{"formula": "Os3Ge", "sg": "Pm-3m", "case": "on the lattice of Fe3Ge", "xc": "PBEsol+SOC", "DOS within ~0.2 eV of EF [states/eV per atom]": 1.281}
{"formula": "rocksalt BaO", "sg": "Fm-3m", "case": "shear strain of +1.5% between the [001] and [110] directions", "xc": "HSE", "calculated direct band gap [eV]": 3.325, "strain energy Es [meV atom⁻¹]": 0.414, "τ_shear [GPa]": 0.554, "measured": "unstrained BaO (NaCl type, Fm-3m): smallest direct gap = 3.98 eV (single crystal, 2 K, direct gap at X point)"}
{"formula": "lithium aluminum oxide (LiAlO2)", "sg": "P63/mmc", "case": "under an applied pressure of 8 GPa", "xc": "HSE06+BSE", "EB of the lowest-lying direct exciton [eV]": 0.632, "lowest dipole-allowed exciton energy [eV]": 5.368, "RI at 589 nm (incl. excitons)": 1.768, "measured": "LiAlO2 (orthorhombic, Pna21) at ambient pressure: refractive index = 1.615 (at 589 nm, greatest principal value)"}
{"formula": "ZnHg6Te7", "sg": "R3m", "xc": "SOGGA11-X", "calculated bandgap [eV]": 1.4}
{"formula": "VCo2", "sg": "Fd-3m", "xc": "MACE-MPA-0 (machine-learned potential)", "remark": "without LO-TO splitting", "top zone-centre optical mode [cm⁻¹]": 387}
{"formula": "Sn4H8N2S2", "sg": "C2/c", "xc": "r2SCAN+rVV10+SOC", "average volume per atom [Å³/atom]": 16}
{"formula": "strontium aluminum oxide (SrAl2O4)", "sg": "P21", "xc": "r²SCAN", "median photon energy hν for optical transitions [eV]": 11.79}
{"formula": "vanadium sulfide (VS2)", "sg": "R3m", "case": "under an applied pressure of 0.5 GPa", "xc": "MS-B86bl", "DOS within ~0.2 eV of EF [states/eV per atom]": 0.255, "Fermi-surface average of vF [10⁵ m/s]": 1.616, "spin polarization P close to the Fermi level [%]": -67.79, "max. atomic spin moment ms [Bohr magnetons]": 0.967}
{"formula": "calcium tin fluoride (Ca3SnF2)", "sg": "Cmcm", "case": "under an applied pressure of 2 GPa", "xc": "SG4", "remark": "doubtful", "average electron effective mass [m0]": 0.45}
{"formula": "zinc hafnium oxide (ZnHfO3)", "sg": "R-3", "case": "under an applied pressure of 6 GPa", "xc": "GGA-PBEsol", "average volume per atom [Å³/atom]": 11}
{"formula": "Li2HgSiSe4", "sg": "I-42m", "xc": "WC", "E_f [eV/atom]": -0.8}
{"formula": "Ta-Zn compound TaZn3", "sg": "P-6m2", "xc": "HSE", "average volume per atom [Å³/atom]": 16}
{"formula": "vanadium sulfide (VS3)", "sg": "P-1", "xc": "r2SCAN+D3(BJ)", "calculated bandgap [eV]": 0.5}
{"formula": "Ta-W compound Ta3W4", "sg": "R3m", "xc": "SevenNet-0 (machine-learned potential)", "bulk elastic modulus [GPa]": 278}
{"formula": "Ni3GeSe4", "sg": "Fmm2", "xc": "vdW-DF2", "calculated bandgap [eV]": 0.0}
{"formula": "Mg-Y-Ir compound MgYIr4", "sg": "F-43m", "xc": "DFT-LDA", "DOS within ~0.2 eV of EF [states/eV per atom]": 0.892, "Hill shear modulus [GPa]": 82.69, "E_VRH [GPa]": 222.4, "C11 [GPa]": 308.4, "C12 [GPa]": 203.5, "C44 [GPa]": 112.2}
{"formula": "Co2PdSiO4", "sg": "Fmm2", "case": "+3% biaxial strain in the (001) plane", "xc": "r2SCANh", "magnetic moment per atom [μ_B/atom]": 0.8}
{"formula": "magnesium cadmium sulfide (MgCdS2)", "sg": "P3m1", "case": "biaxial ε∥ = +2%, (10-10) plane", "xc": "GLLB-SC", "average electron effective mass [m0]": 0.24}
{"formula": "SrAlGeH", "sg": "P3m1", "case": "biaxial ε∥ = +1%, (10-10) plane", "xc": "GGA-PBEsol", "hole eff. mass (directional harmonic avg.) [m0]": 0.839, "strain energy Es [meV atom⁻¹]": 1.137, "direction-averaged in-plane stress σip (positive for tension) [GPa]": 1.018}
{"formula": "Ag-Cu-Al compound Ag2CuAl5", "sg": "Cmmm", "case": "biaxial ε∥ = -0.75%, (010) plane", "xc": "r²SCAN", "largest Al–ligand distance in the first coordination shell [Å]": 2.876, "ε⊥ (normal to the (010) plane) [%]": 0.503}
{"formula": "YLuC3N6", "sg": "R3", "xc": "r²SCAN", "average electron effective mass [m0]": 1.35}
{"formula": "InAlS2Se", "sg": "Cmc21", "case": "biaxial ε∥ = +3%, (010) plane", "xc": "rev-vdW-DF2", "hole eff. mass (directional harmonic avg.) [m0]": 0.788, "strain energy Es [meV atom⁻¹]": 14.27, "direction-averaged in-plane stress σip (positive for tension) [GPa]": 3.183}
{"formula": "Na2HfF6", "sg": "Immm", "xc": "r²SCAN", "remark": "without LO-TO splitting", "top zone-centre optical mode [cm⁻¹]": 534}
{"formula": "bismuth yttrium indium oxide (Bi2YInO6)", "sg": "Pc", "case": "ε_biax = +2.4% in the (001) plane, all other strains zero", "xc": "GGA-PBEsol", "remark": "doubtful", "hole eff. mass (directional harmonic avg.) [m0]": 2.048}
{"formula": "Ca-Ir-Pd-Zn compound Ca2IrPdZn", "sg": "Imm2", "xc": "vdW-DF2", "DOS within ~0.2 eV of EF [states/eV per atom]": 0.351}
{"formula": "Ni2CuIn5", "sg": "Imm2", "xc": "HSE", "DOS within ~0.2 eV of EF [states/eV per atom]": 0.357}
{"formula": "D022 VAl3", "xc": "HSE", "DOS within ~0.2 eV of EF [states/eV per atom]": 0.114}
{"formula": "MgCu2SiTe3S", "sg": "Pc", "xc": "r²SCAN", "E_f [eV/atom]": -0.4}
{"formula": "AgRa2ReO6", "sg": "Fm-3m", "xc": "r²SCAN", "average volume per atom [Å³/atom]": 16}
{"formula": "Nb-Rh-Au-Zn compound NbRhAuZn", "sg": "I-4m2", "xc": "GGA-PBEsol", "E_f [eV/atom]": -0.3}
{"formula": "tungsten sulfide (WS2)", "case": "sheet, biaxially strained in plane by +0.5%", "xc": "r²SCAN", "strain energy Es [meV atom⁻¹]": 0.804, "mean in-plane stress (σxx + σyy)/2 (negative in compression) [N/m]": 0.945}
{"formula": "CsAsS3", "sg": "Immm", "xc": "r²SCAN", "calculated direct band gap [eV]": 1.757}